formula  symmetry  theory  result
K5CoO2Te  P4/mmm, No. 123  r²SCAN+rVV10  formation energy per atom -1.3 eV per atom
CaNiGa3  Cmcm, No. 63  DFT-r2SCAN  minimum Ni–Ga interatomic distance 2.33 angstrom; minimum Ca–Ga interatomic distance 3.02 angstrom
Y3Pd5Si  Imma, No. 74  DFT-r2SCAN  spectral reflectance R(λ) at 450 nm 43 %; spectral reflectance R(λ) at 550 nm 48 %; spectral reflectance R(λ) at 633 nm 53 %; spectral reflectance R(λ) at 650 nm 54 %
CsMgP  P4/nmm, No. 129  r²SCAN + SOC  spin splitting of the valence band 0.00 meV; VB spin-splitting coefficient α 0.00 eV Å; conduction-band spin splitting 0.00 meV; conduction-band spin-splitting constant α 0.00 eV Å
CaNiO3  P63mc, No. 186  DFT-HSE06  calculated band gap 2.9 eV
Y3Mg3Ir2Ag  P-62m, No. 189  DFT-r2SCAN  zz component of the Ag electric-field-gradient tensor in its principal axis system 3.98 ×10²¹ V/m²; EFG asymmetry (Ag) 0.00
Co2Al3Si  Fd-3m, No. 227  DFT-r2SCAN  zz component of the Co electric-field-gradient tensor in its principal axis system 1.27 ×10²¹ V/m²; EFG asymmetry (Co) 0.00; magnitude of e²qQ/h at the Co site 12.9 MHz; highest-frequency Co NQR line 2.77 MHz; zz component of the Al electric-field-gradient tensor in its principal axis system -2.60 ×10²¹ V/m²; EFG asymmetry (Al) 0.33
NbWPd  P4/nmm, No. 129  DFT-r2SCAN  Nb 4d PDOS at EF (states/eV/Nb atom) 0.76; W 5d PDOS at EF (states/eV/W atom) 0.28; Pd 4d PDOS at EF (states/eV/Pd atom) 0.19
YSc5Zn4  P4/mmm, No. 123  DFT-r2SCAN  average volume of yttrium atoms by Bader partitioning 26.3 Å^3; average volume of scandium atoms by Bader partitioning 15.5 Å^3; average volume of zinc atoms by Bader partitioning 25.7 Å^3
Rb2PdF6  P63mc, No. 186  r²SCAN shifted to the HSE06 gap  n(E ⊥ c) at 589 nm 1.64; index of refraction for c-polarized light (589 nm) 1.62
LiNO3  R-3c  DFT-r2SCAN  energy offset between the first and second valence bands 0.00 eV
Y4ZnSe3  Pm-3m, No. 221  DFT-HSE06  calculated band gap 0.0 eV
BaLa5Cr5TiO18  P3, No. 143  r²SCAN+U shifted to the HSE06 gap  long-wavelength refractive index 2.21; ion-clamped dielectric constant 4.89; n at 589 nm 2.27; Δn(λ → ∞) 0.031; birefringence Δn at 589 nm 0.032; reciprocal dispersive power 28
RbAuPuS3  Cmcm, No. 63  r²SCAN+rVV10  mean atomic volume 25 Å³/atom
Co2Pt  Immm, No. 71  DFT-r2SCAN  3d-projected electron count per Co site in the occupied bands 7.7; centre of gravity of the occupied Co 3d states with respect to the Fermi energy -2.83 eV; 5d-projected electron count per Pt site in the occupied bands 9.0; centre of gravity of the occupied Pt 5d states with respect to the Fermi energy -4.09 eV
Rb5KF5  C2/m, No. 12  r²SCAN+rVV10  mean atomic volume 24 Å³/atom